According to transition-state theory on rev-vdW-DF2//r2SCAN+rVV10, the reaction CoCp(CO)2 → Co(C5H5)(CO)* + CO* (CoCp(CO)2 = dicarbonyl(cyclopentadienyl)cobalt) at a full inhibitor layer of butanethiol (bound by BuSH → C4H9S* + ½ H2; 5.7 per nm²), less one molecule per cell, on pristine Ru(0001) (1.57 nm² supercell, gas pressure 10 Pa) (remark: not checked against measurements; from a constrained structure, not a true saddle; its electronic state is in doubt; the inhibitors move aside, over an unknown barrier; the top may be a constrained point on the way into the layer; with estimated vibrations) has a log10(net TOF / s⁻¹) at 150 °C, without competing reactions of -13.8, a log10(net TOF / s⁻¹) at 250 °C, without competing reactions of -11.4 and a log10(net TOF / s⁻¹) at 350 °C, without competing reactions of -9.7.

According to transition-state theory on HSE06-D3(BJ)//r2SCAN+rVV10, the reaction MoCl5 → MoCl4* + Cl* at a full inhibitor layer of acetic acid (bound by AcOH + OH* → C2H3O2* + H2O; 6.7 per nm²), less one molecule per cell, on amorphous HfO2 with 6.7 OH per nm² (1.19 nm² cell, gas at 10 Pa) (remark: not checked against measurements; a higher saddle may lie on the way; an unconfirmed saddle; one patch of a glass that a learned potential made; other bonds change too; the product can fall back, so it assumes a further step that takes 1 s; with estimated vibrations) has a log10(net TOF / s⁻¹) at 250 °C, without competing reactions of -24.7, a log10(net TOF / s⁻¹) at 400 °C, without competing reactions of -19.6 and a log10(net TOF / s⁻¹) at 550 °C, without competing reactions of -16.9.

According to transition-state theory on rev-vdW-DF2//r2SCAN+rVV10, the reaction Mo(cht)(CO)3 → C10H7MoO3* + H* (by C-H scission; Mo(cht)(CO)3 = tricarbonyl(cycloheptatriene)molybdenum) at a full inhibitor layer of acetylacetone (enol) (bound by Hacac → C5H7O2* + ½ H2; 2.7 per nm²) on bare W(110) (1.48 nm² cell, gas at 10 Pa) (remark: not checked against measurements; a product has no bond to the surface, and might desorb; with estimated vibrations) has a log10(net TOF / s⁻¹) at 150 °C, without competing reactions of -30.9, a log10(net TOF / s⁻¹) at 250 °C, without competing reactions of -25.9 and a log10(net TOF / s⁻¹) at 350 °C, without competing reactions of -22.5.

At the transition-state theory on HSE06-D3(BJ)//r2SCAN+rVV10 level, the reaction C2H5O* + H* → EtOH at a full inhibitor layer of ethanol (bound by EtOH + OH* → C2H5O* + H2O; 3.4 per nm²) on amorphous SiO2 surface bearing 4.1 OH groups per nm² (1.45 nm² surface unit cell) (remark: r2SCAN+rVV10 missed its lab check on layers' densities and losses; a lower path may exist; one patch of a glass that a learned potential made; the adsorbed product is no minimum; the loss may only thin the layer; the products lie above the transition state; the slab has a lower form) shows a log10(net TOF / s⁻¹) at 150 °C, without competing reactions of -7.1, a log10(net TOF / s⁻¹) at 250 °C, without competing reactions of -2.7, a log10(net TOF / s⁻¹) at 350 °C, without competing reactions of 0.0 and a log10(net TOF / s⁻¹) at 450 °C, without competing reactions of 1.8.

According to transition-state theory on optB88-vdW//r2SCAN+rVV10, the reaction O-H* + Ru(EtCp)2 → O-Ru(EtCp)* + EtCpH (Ru(EtCp)2 = bis(ethylcyclopentadienyl)ruthenium) at a full inhibitor layer of trimethoxy(propyl)silane (bound by Si(nPr)(OMe)3 + H* → SiC5H13O2* + CH4O; 2.3 per nm²), less one molecule per cell, on hydroxylated monoclinic ZrO2(-111), with 4.5 bridging OH per nm² (1.33 nm² cell, gas at 10 Pa) (remark: not checked against measurements; with estimated vibrations) has a log10(net TOF / s⁻¹) at 150 °C, without competing reactions of -21.8, a log10(net TOF / s⁻¹) at 250 °C, without competing reactions of -16.6 and a log10(net TOF / s⁻¹) at 350 °C, without competing reactions of -14.2.

According to transition-state theory on r2SCAN+rVV10, the reaction O-H* + butanal → O-(butanal·H)* on Cu2O(100) with 5.6 bridging OH per nm² (a model of copper's native oxide) (1.43 nm² cell, gas at 10 Pa) (remark: this method missed its lab check on sticking probabilities; the product can fall back, so it assumes a further step that takes 1 s) has a log10(net TOF / s⁻¹) at 150 °C, without competing reactions of -8.9, a log10(net TOF / s⁻¹) at 250 °C, without competing reactions of -7.3, a log10(net TOF / s⁻¹) at 350 °C, without competing reactions of -7.1 and a log10(net TOF / s⁻¹) at 450 °C, without competing reactions of -8.0.

According to transition-state theory on HSE06-D3(BJ)//r2SCAN+rVV10, the reaction O-H* + Ru(EtCp)2 → O-Ru(EtCp)* + EtCpH (Ru(EtCp)2 = bis(ethylcyclopentadienyl)ruthenium) at a full inhibitor layer of acetylacetone (enol) (bound by Hacac + OH* → C5H7O2* + H2O; 2.0 per nm²) on amorphous TiO2 surface bearing 4.1 OH groups per nm² (1.46 nm² supercell, gas pressure 10 Pa) (remark: not checked against measurements; from a constrained structure, not a true saddle; one patch of a glass that a learned potential made; with estimated vibrations) has a log10(net TOF / s⁻¹) at 150 °C, without competing reactions of -27.3, a log10(net TOF / s⁻¹) at 250 °C, without competing reactions of -22.2 and a log10(net TOF / s⁻¹) at 350 °C, without competing reactions of -18.9.

According to transition-state theory on r2SCAN+rVV10, the reaction MoCl5 → MoCl4* + Cl* at a full inhibitor layer of ethanol (bound by EtOH → C2H5O* + ½ H2; 4.2 per nm²) on bare Pt(111) (1.67 nm² cell, gas at 10 Pa) (remark: not checked against measurements; from a constrained structure, not a true saddle; the product can fall back, so it assumes a further step that takes 1 s; the reference layer relaxed to a lower form; with estimated vibrations) has a log10(net TOF / s⁻¹) at 250 °C, without competing reactions of -1.6, a log10(net TOF / s⁻¹) at 400 °C, without competing reactions of -4.2 and a log10(net TOF / s⁻¹) at 550 °C, without competing reactions of -5.9.

At the transition-state theory on r2SCAN+rVV10 level, the reaction [C6H5O]* + MoCl5 → Cl* + [C6H5O]MoCl4* at a full inhibitor layer of phenol (bound by phenol → C6H5O* + ½ H2; 2.6 per nm²) on pristine Mo(110) (1.54 nm² supercell, gas pressure 10 Pa) (remark: not checked against measurements; each molecule is taken to wait as the bound ion; the adsorbed precursor is ionized, so this holds only at about one per cell; the product can fall back, so it assumes a further step that takes 1 s; with estimated vibrations) shows a log10(net TOF / s⁻¹) at 250 °C, without competing reactions of -7.9, a log10(net TOF / s⁻¹) at 400 °C, without competing reactions of -7.8 and a log10(net TOF / s⁻¹) at 550 °C, without competing reactions of -8.9.

At the transition-state theory on r2SCAN+rVV10 level, the reaction HfCl4 → HfCl3* + Cl* at a full inhibitor layer of aniline (bound by aniline → C6H6N* + H*; 2.7 per nm²), less one molecule per cell, on bare NiSi(010) slab cut from the Pnma cell with b as its shortest edge (1.13 nm² supercell, gas pressure 10 Pa) (remark: not checked against measurements; other bonds change too; the product can fall back, so it assumes a further step that takes 1 s; the slab has a lower form; with estimated vibrations) shows a log10(net TOF / s⁻¹) at 150 °C, without competing reactions of -1.6, a log10(net TOF / s⁻¹) at 250 °C, without competing reactions of -2.4 and a log10(net TOF / s⁻¹) at 350 °C, without competing reactions of -4.1.

According to transition-state theory on ωB97M-V//r2SCAN+rVV10, the reaction O-H* + Mo(NtBu)2(NMe2)2 → O-Mo(NtBu)2(NMe2)* + HNMe2 (Mo(NtBu)2(NMe2)2 = bis(tert-butylimido)bis(dimethylamido)molybdenum) on beta-Si3N4 (0001) with 6.0 OH and 6.0 NH groups per nm² (1.50 nm² supercell, gas pressure 10 Pa) (remark: r2SCAN+rVV10 missed its lab check on sticking probabilities; a lower path may exist; the saddle may be that of another motion; the slab has a lower form) has a log10(net TOF / s⁻¹) at 150 °C, without competing reactions of 4.1, a log10(net TOF / s⁻¹) at 250 °C, without competing reactions of 3.8, a log10(net TOF / s⁻¹) at 350 °C, without competing reactions of 2.8 and a log10(net TOF / s⁻¹) at 450 °C, without competing reactions of 1.8.

At the transition-state theory on rev-vdW-DF2//r2SCAN+rVV10 level, the reaction Mo(PhEt)2 → Mo(PhEt)* + PhEt* (Mo(PhEt)2 = bis(ethylbenzene)molybdenum) on bare TiN(100) (1.16 nm² cell, gas at 10 Pa) (remark: this method missed its lab check on sticking probabilities; a by-product's leaving isn't counted; a structure isn't fully relaxed; crowded by its periodic images; from a constrained structure, not a true saddle; with estimated vibrations) shows a log10(net TOF / s⁻¹) at 150 °C, without competing reactions of -3.8, a log10(net TOF / s⁻¹) at 250 °C, without competing reactions of -3.4, a log10(net TOF / s⁻¹) at 350 °C, without competing reactions of -3.1 and a log10(net TOF / s⁻¹) at 450 °C, without competing reactions of -2.9.

According to transition-state theory on HSE06-D3(BJ)//r2SCAN+rVV10, the reaction GeCl4 → GeCl3* + Cl* (opening one of the surface's Si-Si bonds) on Si(100)-(2×1), with one H on each dimer atom (1.18 nm² cell, gas at 10 Pa) (remark: r2SCAN+rVV10 missed its lab check on sticking probabilities; from a constrained structure, not a true saddle; with estimated vibrations) has a log10(net TOF / s⁻¹) at 150 °C, without competing reactions of -13.3, a log10(net TOF / s⁻¹) at 250 °C, without competing reactions of -10.7, a log10(net TOF / s⁻¹) at 350 °C, without competing reactions of -8.8 and a log10(net TOF / s⁻¹) at 450 °C, without competing reactions of -7.5.

According to transition-state theory on r2SCAN+rVV10, the reaction Si2Cl6 → Si2Cl5* + Cl* at a full inhibitor layer of butanethiol (bound by BuSH → C4H9S* + ½ H2; 6.1 per nm²), less one molecule per cell, on pristine Cu(111) (1.48 nm² supercell, gas pressure 10 Pa) (remark: not checked against measurements; the inhibitors move aside, over an unknown barrier; the product can fall back, so it assumes a further step that takes 1 s; with estimated vibrations) has a log10(net TOF / s⁻¹) at 250 °C, without competing reactions of -22.2, a log10(net TOF / s⁻¹) at 400 °C, without competing reactions of -20.0 and a log10(net TOF / s⁻¹) at 550 °C, without competing reactions of -18.6.

At the transition-state theory on HSE06-D3(BJ)//r2SCAN+rVV10 level, the reaction Ta(NMe2)5 → Ta(NMe2)4* + NMe2* (Ta(NMe2)5 = pentakis(dimethylamido)tantalum) on amorphous Al2O3 surface bearing 7.2 OH groups per nm² (1.11 nm² supercell, gas pressure 10 Pa) (remark: r2SCAN+rVV10 missed its lab check on sticking probabilities; a higher saddle may lie on the way; a lower path may exist; crowded by its periodic images; includes a rearrangement of the surface; one patch of a glass that a learned potential made; other bonds change too; the slab has a lower form; with estimated vibrations) shows a log10(net TOF / s⁻¹) at 150 °C, without competing reactions of -21.0, a log10(net TOF / s⁻¹) at 250 °C, without competing reactions of -17.2, a log10(net TOF / s⁻¹) at 350 °C, without competing reactions of -15.0 and a log10(net TOF / s⁻¹) at 450 °C, without competing reactions of -13.3.

At the transition-state theory on optB88-vdW//r2SCAN+rVV10 level, the reaction Ru(tmm)(CO)3 → C7H5O3Ru* + H* (by C-H scission, and then H2O leaves to the gas; Ru(tmm)(CO)3 = tricarbonyl(trimethylenemethane)ruthenium) at a full inhibitor layer of acetylacetone (enol) (bound by Hacac + OH* → C5H7O2* + H2O; 2.8 per nm²), less one molecule per cell, on (0001) surface of wurtzite CoO bearing 5.7 bridging OH groups per square nanometre, representing cobalt native oxide (1.40 nm² supercell, gas pressure 10 Pa) (remark: not checked against measurements; an unconfirmed saddle; other bonds change too; this method nearly closes the oxide's gap; with estimated vibrations) shows a log10(net TOF / s⁻¹) at 150 °C, without competing reactions of -2.7, a log10(net TOF / s⁻¹) at 250 °C, without competing reactions of -1.6 and a log10(net TOF / s⁻¹) at 350 °C, without competing reactions of -1.0.